DFT results

- ordered SrSe₀.₈Te₀.₂ in #71: GGA-PBEsol lowest zone-centre optic mode frequency (negative when imaginary) 54.67 cm^-1, mean electronic dielectric constant ε∞ 5.585, n∞ (orientational average) 2.363
- In4NAs3 in R3m, -1.6% biaxial strain in the (0001) plane: GGA-PBEsol lowest zone-centre optic mode frequency (negative when imaginary) 31.45 cm^-1
- Cl2 Fr1 K1 in #166: GGA-PBEsol (remark: without LO-TO splitting) highest optical phonon frequency at Γ 142 cm^-1
- S3 Se1 Ta1 W1 in #156: r²SCAN+rVV10 (remark: without LO-TO splitting) highest optical phonon frequency at Γ 390 cm^-1
- La1 Mo1 N3 in #40: r²SCAN crystal density 5.651 g cm⁻³, nearest-neighbor distance averaged over all atoms 1.980 Å, unit-cell edge length a 3.956 Å, cell parameter along the b axis 14.32 Å, c 5.746 Å, avg. NN distance at the La site (6 neighbors) 2.542 Å
- Al1 Hf2 Rh6 Sc3 in #71: TM ΔEf -0.94 eV per atom
- Co2 Fe1 Mn1 N1 in #123: PBEsol+SOC N(E) within ~0.2 eV of EF 0.985 states/eV per atom, maximum spin magnetic moment on a single atom 3.025 μ_B, largest orbital moment magnitude on any atom 0.078 μ_B
- PbCrF6 in R-3: vdW-DF-C09 (remark: doubtful: it includes the strain energy of another functional's geometry) ΔEf -2.53 eV per atom
- Au2 Cs4 P1 Sb1 in #38: r²SCAN ΔEf -0.61 eV per atom
- Cd2 Cs2 Sn1 Te4 in #12: GGA-PBEsol lowest zone-centre optic mode frequency (negative when imaginary) 35.34 cm^-1, mean electronic dielectric constant ε∞ 8.287, n∞ (orientational average) 2.879
- Al4 Pd1 Pt1 in #123: r²SCAN crystal density 6.626 g cm⁻³, nearest-neighbor distance averaged over all atoms 2.552 Å, mean separation ⟨d⟩ between palladium and its 8 closest neighbors 2.557 Å, mean separation ⟨d⟩ between platinum and its 8 closest neighbors 2.551 Å
- Ge1 Mo1 Si3 V1 in #8, +4.5% biaxial strain in the (100) plane, other dimensions held: LDA N(E) within ~0.2 eV of EF 0.379 states/eV per atom, E(ε) − E(0) 69.15 meV/atom, mean in-plane stress (negative in compression) 16.89 GPa